Calculations on Pd3Te4 (R-3m) with v2-sregTM yield a density of states within about 0.2 eV of the Fermi level of 0.407 states/eV per atom.
Calculations on a Sb$_{\mathrm{Al}}$ center in CsCl-type ruthenium aluminide (x_Sb = 6.25%) with optB88-vdW yield a density of states within about 0.4 eV of the Fermi level of 0.740 states/eV per atom.
With DFT-HSE06, we obtain for a C$_{\mathrm{i}}^{×}$ center in CaY$_2$Cu$_2$Al$_7$ (No. 12) (36-atom supercell, referenced to the pure elements) (remark: doubtful: it includes the strain energy of another functional's geometry) a defect formation energy of 1.75 eV.
Calculations on the InMnF$_3$(100) surface (No. 12) (21.6 Å thick film) with HISS (remark: not the ground state) yield a largest spin moment on one atom of 4.416 μB.
Calculations on NiAs-type cobalt(II) sulfide with DFT-HSE06 yield a calculated band gap of 0.00 eV.
With r2SCAN-L, we obtain for Mg2RhSi (P63/mmc) (remark: doubtful) a density of states within about 0.4 eV of the Fermi level of 0.220 states/eV per atom.
Calculations on a Cl$_{\mathrm{i}}^{×}$ center in Sb$_3$O$_4$Cl (No. 13) (32-atom supercell, referenced to the pure elements) with PET-OMat-S (machine-learned potential) yield a defect formation energy of 0.60 eV.
Calculations on an Al$_{\mathrm{Sn}}$ center in SnSi$_2$Ge$_3$ (No. 4) (1 in every 4 substituted) with MS-PBEl (remark: doubtful: it includes the strain energy of another functional's geometry) yield a substitution energy of 0.11 eV.
With DFT-PBEsol, we obtain for LaAu (No. 62) a density of states within about 0.4 eV of the Fermi level of 0.845 states/eV per atom.
Calculations on Fe$_3$Co$_8$Ni$_2$ (No. 12) with DFT-r2SCAN (remark: doubtful: it includes the strain energy of another functional's geometry) yield an energy of formation of -0.03 eV/atom.
Calculations on an Au$_{\mathrm{Cd}}$ center (next to 4 S) in Mg$_2$Cd$_3$S$_4$Te (No. 119) (1 in every 15 substituted) with DD-r2SCANH yield a largest spin moment on one atom of 0.141 μB.
With DFT-r2SCAN, we obtain for Pd$_2$CuIn$_4$ (No. 166) a volume of 20.7 Å³/atom.
With DFT-HSE06, we obtain for the ScNi$_2$Cu$_4$(101) surface (No. 139) (11.2 Å thick film) a density of states within about 0.2 eV of the Fermi level of 0.401 states/eV per atom.
Calculations on Pd$_2$In$_3$ (No. 164) with SG4 yield a density of states within about 0.4 eV of the Fermi level of 0.268 states/eV per atom.
With DFT-r2SCAN, we obtain for the (100) surface of Fe3Al4 (I4/mmm) (5.9 Å film) a density of states within about 0.2 eV of the Fermi level of 0.597 states/eV per atom, a spin polarisation near the Fermi level of -25.98 % and a largest spin moment on one atom of 2.814 μB.
Calculations on ordered PdSe$_{0.5}$S$_{1.5}$ (No. 4) with DFT-PBEsol yield an energy of formation of -0.32 eV/atom.
With DFT-r2SCAN, we obtain for BaSr$_8$As$_6$ (No. 148) a calculated widest gap near the Fermi level of 0.823 eV and a calculated gap between filled and empty levels of 0.823 eV.
With HISS, we obtain for Mn3Rh2Se8 (C2/m) (remark: not the ground state) a net moment of 0.85 μB/atom.
With PET-OMat-S (machine-learned potential), we obtain for the (110) surface of HfIrSn (F-43m) (4.5 Å film) a surface energy of 1.34 J/m2.
With r2SCAN+SOC, we obtain for V$_2$Ru$_3$Ge$_2$ (No. 160) (remark: doubtful: it includes the strain energy of another functional's geometry) an energy of formation of -0.41 eV/atom.
With DFT-r2SCAN, we obtain for the Pt$_3$Cu$_2$(10$\bar{1}$1) surface (No. 166) (9.4 Å thick film) a mean distance to the nearest neighbour of 2.560 Å, a distance between the film's outermost nuclei of 8.343 Å and a shortest distance between two atoms of 2.494 Å.
With DFT-PBEsol, we obtain for the (001) surface of Ca2AsH (P4/nmm) (8.1 Å film) an ionization energy of 3.09 eV.
Calculations on a Zn$_{\mathrm{Si}}$ center (4-fold site) in La$_2$Pt$_4$InSi$_3$ (No. 21) (1 in every 9 substituted) with DFT-PBEsol yield a density of states within about 0.4 eV of the Fermi level of 0.544 states/eV per atom.
With HSE12s, we obtain for an Ir$_{\mathrm{i}}^{×}$ center in Rh$_3$IrGe$_4$ (No. 6) (32 atoms per supercell) a density of states within about 0.4 eV of the Fermi level of 0.265 states/eV per atom.
Calculations on a Fe$_{\mathrm{Ni}}$ center in ytterbium nickel borocarbide (YbNi$_2$B$_2$C) (No. 139) (x_Fe = 10%) with DFT-r2SCAN (remark: doubtful) yield a lattice constant a of 3.501 Å and a lattice constant c of 10.32 Å.
With DFT-r2SCAN, we obtain for the ordered Ga$_{0.5}$Al$_{0.5}$Sb(100) surface (No. 31) (4.3 Å thick film) an ionization energy of 5.48 eV.
Calculations on a Ca$_{\mathrm{Zr}}$ center in cubic zirconium(IV) nitride (1 in every 12 substituted) with PET-OMat-S (machine-learned potential) yield a substitution energy of 3.70 eV.
Calculations on a P$_{\mathrm{N}}$ center (site 4 of 5) in RbCN$_5$O$_2$ (No. 1) (1 in every 20 substituted) with DFT (LDA) (remark: doubtful: it includes the strain energy of another functional's geometry) yield a substitution energy of -3.41 eV.
With DFT-r2SCAN, we obtain for an In$_{\mathrm{Ga}}$ center (site 2 of 2) in Ti$_4$AuGa$_3$ (No. 123) (1 in every 12 substituted) a density of states within about 0.4 eV of the Fermi level of 0.736 states/eV per atom.
With DFT-PBEsol, we obtain for Fe$_2$Ni$_5$ (No. 166) an elastic constant C13 of 113.9 GPa, an elastic constant C33 of 430.9 GPa, an elastic constant C44 of 85.11 GPa, a largest spin moment on one atom of 2.385 μB, a Poisson's ratio (Hill average) of 0.299 and a longitudinal speed of sound in a polycrystal of 6.144 km/s.
Calculations on the (100) surface of Co3B (Pnma) (5.1 Å film) with DFT-HSE06 yield a work function of 4.04 eV.
With DFT-PBEsol, we obtain for a Cd$_{\mathrm{Zn}}$ center in copper zinc silicon selenide (Cu$_2$ZnSiSe$_4$) (No. 31) (1 in every 4 substituted) a substitution energy of 0.21 eV.